Calculated properties

With derived from strained cells' stresses (r2SCAN), we obtain for Li<sub>3</sub>GeSb<sub>3</sub>Te<sub>7</sub> [No. 146] (temperature: 600, bands: hse06, carriers: electrons, doping: 19) a compressional wave speed c<sub>L</sub> of 2.9 km/s.